Calculated properties

| Compound | System | Method | Remark | Result |
|---|---|---|---|---|
| reaction of adsorbed EtCp with adsorbed O to form cyclo[C(CH2CH2)CHCHCHCH]* and OH* on the Mo(110) surface | - | harmonic transition-state theory on rev-vdW-DF2 | this method missed its lab check on barriers | log₁₀(k1/s⁻¹), forward step, per site with θ = 1 for each adsorbed reactant, T = 200 °C -0.6; log₁₀(k1/s⁻¹), forward step, per site with θ = 1 for each adsorbed reactant, T = 300 °C 1.6; log₁₀(k1/s⁻¹), forward step, per site with θ = 1 for each adsorbed reactant, T = 400 °C 3.2; log10(k_rev/s⁻¹) at 300 °C, per site at unit coverages 7.1 |
| the reaction CH3CH2CH3* → CH3CHCH3* + H* on Si/Ti-terminated C54-TiSi2(131) (axes a < b < c) | - | harmonic transition-state theory on r²SCAN+rVV10//rev-vdW-DF2 | the same calculation in rev-vdW-DF2 missed its lab check on barriers | log10 of the forward rate coefficient in s⁻¹ at 200 °C 3.9; log10 of the forward rate coefficient in s⁻¹ at 300 °C 5.3; log10 of the forward rate coefficient in s⁻¹ at 400 °C 6.4; log10(k_rev/s⁻¹) at 300 °C, per site at unit coverages 8.0; log10 of the reaction probability per gas-surface collision at 300 °C -4.2 |
| SiH2* → SiH* + H* on Ru(10-15) | - | harmonic transition-state theory on r²SCAN+rVV10//rev-vdW-DF2 | the same calculation in rev-vdW-DF2 missed its lab check on barriers | log10 of the forward rate coefficient in s⁻¹ at 200 °C 12.5; log10 of the forward rate coefficient in s⁻¹ at 300 °C 12.6; log10 of the forward rate coefficient in s⁻¹ at 400 °C 12.7; log10(k_rev/s⁻¹) at 300 °C, per site at unit coverages 3.3 |
| reaction Ir(hfac)(CO)2* + O* → Ir(hfac)(CO)* + CO2* on Ir(111) | hfac: hexafluoroacetylacetonate | harmonic transition-state theory on optB88-vdW//rev-vdW-DF2 | the same calculation in rev-vdW-DF2 missed its lab check on barriers | log₁₀(k1/s⁻¹), forward step, per site with θ = 1 for each adsorbed reactant, T = 200 °C -3.3; log₁₀(k1/s⁻¹), forward step, per site with θ = 1 for each adsorbed reactant, T = 300 °C -0.4; log₁₀(k1/s⁻¹), forward step, per site with θ = 1 for each adsorbed reactant, T = 400 °C 1.6; log10(k_rev/s⁻¹) at 300 °C, per site at unit coverages 2.0 |
| cyclo[CCCH(O)CHCHCH](ads) → CHCHCHCCCHO(ads) on Rh(211) | - | harmonic transition-state theory on optB88-vdW//rev-vdW-DF2 | the same calculation in rev-vdW-DF2 missed its lab check on barriers | log10 of the forward rate coefficient in s⁻¹ at 200 °C 5.3; log10 of the forward rate coefficient in s⁻¹ at 300 °C 6.8; log10 of the forward rate coefficient in s⁻¹ at 400 °C 7.8; lg(k_rev/s⁻¹) at 300 °C 3.6 |
| the reaction TiCl2* + H* → TiCl* + HCl* on Al-terminated γ-TiAl(110) | - | harmonic transition-state theory on r²SCAN+rVV10//rev-vdW-DF2 | the same calculation in rev-vdW-DF2 missed its lab check on barriers; the energy of spin polarization is rev-vdW-DF2's; the slab's lower magnetic state isn't used | log₁₀(k1/s⁻¹), forward step, per site with θ = 1 for each adsorbed reactant, T = 200 °C -14.3; log₁₀(k1/s⁻¹), forward step, per site with θ = 1 for each adsorbed reactant, T = 300 °C -9.3; log₁₀(k1/s⁻¹), forward step, per site with θ = 1 for each adsorbed reactant, T = 400 °C -5.7; log10(k_rev/s⁻¹) at 300 °C, per site at unit coverages 12.1 |
| *SiFI3 → *SiI3 + *F on Mo3Si(110) (Si-terminated) | - | harmonic transition-state theory on r²SCAN+rVV10//rev-vdW-DF2 | the same calculation in rev-vdW-DF2 missed its lab check on barriers | log10 of the forward rate coefficient in s⁻¹ at 200 °C -6.1; log10 of the forward rate coefficient in s⁻¹ at 300 °C -2.7; log10 of the forward rate coefficient in s⁻¹ at 400 °C -0.3; log10(k_rev/s⁻¹) at 300 °C, per site at unit coverages -2.8; log10 of the reaction probability per gas-surface collision at 300 °C -0.7 |
| reaction BOCH(CH2N(CH3)2)(CH3)* → dmap* + B* on Cu(111) | dmap: 1-dimethylamino-2-propoxide | harmonic transition-state theory on r²SCAN+rVV10//rev-vdW-DF2 | the same calculation in rev-vdW-DF2 missed its lab check on barriers | log10 of the forward rate coefficient in s⁻¹ at 200 °C -14.6; log10 of the forward rate coefficient in s⁻¹ at 300 °C -9.8; log10 of the forward rate coefficient in s⁻¹ at 400 °C -6.5; log10(k_rev/s⁻¹) at 300 °C, per site at unit coverages 5.6 |
| TaI5* + AlH3* → AlH3I* + TaI4* step on the (110) surface of Al3Ta with Al termination | - | harmonic transition-state theory on optB88-vdW//rev-vdW-DF2 | the same calculation in rev-vdW-DF2 missed its lab check on barriers; further bonds break past the saddle | log₁₀(k1/s⁻¹), forward step, per site with θ = 1 for each adsorbed reactant, T = 200 °C 7.3; log₁₀(k1/s⁻¹), forward step, per site with θ = 1 for each adsorbed reactant, T = 300 °C 8.2; log₁₀(k1/s⁻¹), forward step, per site with θ = 1 for each adsorbed reactant, T = 400 °C 8.8; log10(k_rev/s⁻¹) at 300 °C, per site at unit coverages -2.4 |
| *CH3Cl → *CH3 + *Cl on NbSi2(10-12) (Si-terminated) | - | harmonic transition-state theory on RPBE//rev-vdW-DF2 | the reactant is unbound in this method, so this means little | log10 of the forward rate coefficient in s⁻¹ at 200 °C 6.6; log10 of the forward rate coefficient in s⁻¹ at 300 °C 7.9; log10 of the forward rate coefficient in s⁻¹ at 400 °C 8.8 |
| the reaction BHOC(CH3)(CHC(CH3)(O))* → BOC(CH3)(CHC(CH3)(O))* + H* on Ni(111) | - | harmonic transition-state theory on r²SCAN+rVV10//rev-vdW-DF2 | the same calculation in rev-vdW-DF2 missed its lab check on barriers | log10 of the forward rate coefficient in s⁻¹ at 200 °C 11.3; log10 of the forward rate coefficient in s⁻¹ at 300 °C 11.8; log10 of the forward rate coefficient in s⁻¹ at 400 °C 12.1; log10(k_rev/s⁻¹) at 300 °C, per site at unit coverages 11.1 |
| the reaction Mo((CH3)3CN)2(HN(CH3)2)(N(CH3)2)(NH)* → Mo((CH3)3CN)2(N(CH3)2)(NH)* + HN(CH3)2* on Mo/N-terminated β-Mo2N(001) | - | harmonic transition-state theory on RPBE//rev-vdW-DF2 | - | log10 of the forward rate coefficient in s⁻¹ at 200 °C 13.0; log10 of the forward rate coefficient in s⁻¹ at 300 °C 13.1; log10 of the forward rate coefficient in s⁻¹ at 400 °C 13.1 |
| *CH3O → *HCHO + *H on Al3Ti(110) (Al-terminated) | - | harmonic transition-state theory on RPBE//rev-vdW-DF2 | - | log10 of the forward rate coefficient in s⁻¹ at 200 °C -4.4; log10 of the forward rate coefficient in s⁻¹ at 300 °C -1.5; log10 of the forward rate coefficient in s⁻¹ at 400 °C 0.5; log10(k_rev/s⁻¹) at 300 °C, per site at unit coverages 8.9 |
| the reaction SiFI3* → SiI3* + F* on Si-terminated TaSi2(10-12) | - | harmonic transition-state theory on r²SCAN+rVV10//rev-vdW-DF2 | the same calculation in rev-vdW-DF2 missed its lab check on barriers; the path may rise further; only an estimate, as no saddle converged; further bonds break past the saddle | log10 of the forward rate coefficient in s⁻¹ at 200 °C 8.1; log10 of the forward rate coefficient in s⁻¹ at 300 °C 8.8; log10 of the forward rate coefficient in s⁻¹ at 400 °C 9.3; log10(k_rev/s⁻¹) at 300 °C, per site at unit coverages 1.2; log10 of the reaction probability per gas-surface collision at 300 °C -3.3 |
| *Al(CH3)Cl → *Al(CH3) + *Cl on RuAl(100) (Al-terminated) | - | harmonic transition-state theory on r²SCAN+rVV10//rev-vdW-DF2 | the same calculation in rev-vdW-DF2 missed its lab check on barriers | log10 of the forward rate coefficient in s⁻¹ at 200 °C 5.4; log10 of the forward rate coefficient in s⁻¹ at 300 °C 6.8; log10 of the forward rate coefficient in s⁻¹ at 400 °C 7.7; log10(k_rev/s⁻¹) at 300 °C, per site at unit coverages 12.5 |
| Al(CH3)F* → AlF* + CH3* on Al/Co-terminated CoAl(110) | - | harmonic transition-state theory on r²SCAN+rVV10//rev-vdW-DF2 | the same calculation in rev-vdW-DF2 missed its lab check on barriers; the slab's lower magnetic state isn't used | log10 of the forward rate coefficient in s⁻¹ at 200 °C 10.7; log10 of the forward rate coefficient in s⁻¹ at 300 °C 10.9; log10 of the forward rate coefficient in s⁻¹ at 400 °C 11.0; log10(k_rev/s⁻¹) at 300 °C, per site at unit coverages 7.2 |
| reaction MoF* + H* → Mo* + HF* on Mo/Si-terminated tetragonal MoSi2(110) | - | harmonic transition-state theory on rev-vdW-DF2 | this method missed its lab check on barriers; the saddle is only one stage's, and another may be higher; DFT didn't follow the whole path | log₁₀(k1/s⁻¹), forward step, per site with θ = 1 for each adsorbed reactant, T = 200 °C -7.2; log₁₀(k1/s⁻¹), forward step, per site with θ = 1 for each adsorbed reactant, T = 300 °C -3.6; log₁₀(k1/s⁻¹), forward step, per site with θ = 1 for each adsorbed reactant, T = 400 °C -1.1; log10(k_rev/s⁻¹) at 300 °C, per site at unit coverages 12.2 |
| *CoCl2 + *H → *CoCl + *HCl on the mixed Co/Si-terminated CoSi2(110) surface | - | harmonic transition-state theory on RPBE//rev-vdW-DF2 | - | log₁₀(k1/s⁻¹), forward step, per site with θ = 1 for each adsorbed reactant, T = 200 °C 1.9; log₁₀(k1/s⁻¹), forward step, per site with θ = 1 for each adsorbed reactant, T = 300 °C 4.3; log₁₀(k1/s⁻¹), forward step, per site with θ = 1 for each adsorbed reactant, T = 400 °C 6.0; log10(k_rev/s⁻¹) at 300 °C, per site at unit coverages 3.7 |
| reaction Ni(tmeda)Cl* → Ni(tmeda)* + Cl* on Ni-terminated δ-Ni2Si(100) (axes b < a < c) | tmeda: tetramethylethylenediamine | harmonic transition-state theory on rev-vdW-DF2 | this method missed its lab check on barriers | log10 of the forward rate coefficient in s⁻¹ at 200 °C 12.5; log10 of the forward rate coefficient in s⁻¹ at 300 °C 12.5; log10 of the forward rate coefficient in s⁻¹ at 400 °C 12.5; log10(k_rev/s⁻¹) at 300 °C, per site at unit coverages 9.1 |
| Ta(N(CH3)2)(NH3)* → Ta(NH3)* + N(CH3)2* on the N-terminated ε-TaN(10-11) surface | - | harmonic transition-state theory on optB88-vdW//rev-vdW-DF2 | the same calculation in rev-vdW-DF2 missed its lab check on barriers | log10 of the forward rate coefficient in s⁻¹ at 200 °C 3.8; log10 of the forward rate coefficient in s⁻¹ at 300 °C 5.3; log10 of the forward rate coefficient in s⁻¹ at 400 °C 6.4; log10(k_rev/s⁻¹) at 300 °C, per site at unit coverages 6.0 |